When trigonal Ni₄Co₈Pd₃Pt (space group P3m1, #156) is calculated with r²SCAN, the mean density of states in a window of roughly ±0.4 eV centred on EF is 0.841 states/eV per atom, the spin polarization near the Fermi level is -67.49 % and the largest on-site spin moment is 1.950 μ_B.
When neutral antisite ruthenium on the iridium sublattice (Ru_Ir) in orthorhombic WMoRu₄Ir₂ (space group Amm2, #38) (32-atom cell) is calculated with r²SCAN, the mean density of states in a window of roughly ±0.4 eV centred on EF is 0.700 states/eV per atom.
When Pt substituting for Ni (site 3 of 3) in Fe6CoNi3 (space group P4mm) (16.7% Pt) is calculated with PBEsol, the mean density of states in a window of roughly ±0.4 eV centred on EF is 1.122 states/eV per atom, the spin polarization near the Fermi level is -13.04 %, the net magnetic moment of the simulation cell (spin only) is 36.29 μ_B and the largest on-site spin moment is 2.654 μ_B.
We ran HSE06 on a neutral antimony vacancy (V_Sb) in monoclinic La₄SbAs₂Te (space group P2/m, #10) (32-atom cell) and found that its mean density of states in a window of roughly ±0.4 eV centred on EF is 0.354 states/eV per atom.
When Na substituting for Pd in B2 MnPd (space group Pm-3m) (1 in 16) is calculated with r²SCAN+rVV10, the mean density of states in a window of roughly ±0.4 eV centred on EF is 0.486 states/eV per atom and the net magnetic moment of the simulation cell (spin only) is 0.000 μ_B.
We ran PBEsol on trigonal NiPt₂I₉ (space group P321, #150) and found that its mean density of states in a window of roughly ±0.4 eV centred on EF is 0.794 states/eV per atom, its spin polarization near the Fermi level is -17.10 % and its largest on-site spin moment is 0.690 μ_B.
We ran HSE06 on trigonal RuRh₂Ga₃ (space group P-3m1, #164) and found that its mean density of states in a window of roughly ±0.4 eV centred on EF is 0.163 states/eV per atom.
We ran PBEsol on orthorhombic MgPd₅Ga₂ (space group Fmmm, #69) and found that its mean density of states in a window of roughly ±0.4 eV centred on EF is 0.357 states/eV per atom.
We ran PBEsol on neutral antisite zinc on the bismuth sublattice (Zn_Bi) in tetragonal Pd₆ZnBi (space group P4/mmm, #123) (32-atom cell) and found that its mean density of states in a window of roughly ±0.4 eV centred on EF is 0.775 states/eV per atom.
When substitutional platinum on the palladium site (Pt_Pd) in cubic V₆PdSb (space group Pm-3, #200) (1 in 4) is calculated with PBEsol, the mean density of states in a window of roughly ±0.4 eV centred on EF is 1.321 states/eV per atom, the spin polarization near the Fermi level is 0.03 % and the largest on-site spin moment is 0.060 μ_B.
When substitutional bismuth on the platinum site (Bi_Pt) in tetragonal diplatinum silicide (space group I4/mmm, #139) (1 in 32) is calculated with r²SCAN+SOC, the mean density of states in a window of roughly ±0.4 eV centred on EF is 0.311 states/eV per atom.
When InSnSb (space group P3m1) is calculated with LDA, the mean density of states in a window of roughly ±0.4 eV centred on EF is 0.420 states/eV per atom.
We ran PBEsol on Ta substituting for Nb (site 1 of 2) in Hf2Nb3C5 (space group C2/m) (1 in 9) and found that its mean density of states in a window of roughly ±0.4 eV centred on EF is 0.293 states/eV per atom.
We ran HISS on neutral antisite zinc on the niobium sublattice (Zn_Nb) in tetragonal Nb₂Pd₉Zn (space group P4/mmm, #123) (24-atom cell) (remark: doubtful: the average over energy may be far from the value at the Fermi level itself, and can even change the other way) and found that its mean density of states in a window of roughly ±0.4 eV centred on EF is 0.243 states/eV per atom.
We ran HSE12s on a neutral tin vacancy (V_Sn) in hexagonal Zr₄GaSnN₂ (space group P-6m2, #187) (32-atom cell) and found that its mean density of states in a window of roughly ±0.4 eV centred on EF is 0.373 states/eV per atom.
When Ga3AlN2P2 (space group R3m) is calculated with LDA, the mean density of states in a window of roughly ±0.4 eV centred on EF is 0.081 states/eV per atom.